First-principles data

| compound | system | method | remark | mean ICOHP of the intact back bonds to Sr, Ti before the modification (surface O bonded to 1 H of the added atoms) [eV] | mean ICOHP of the intact back bonds to Sr, Ti after the modification (surface O bonded to 1 H of the added atoms) [eV] |
|---|---|---|---|---|---|
| SrO-terminated (001) surface of tetragonal SrTiO₃, bare before adsorbing 5.0 HF per nm² | 1.21 nm² supercell | r²SCAN+rVV10 | a rebuilt layer, which a real surface needn't reach; from a provisional projection | -2.13 | -1.41 |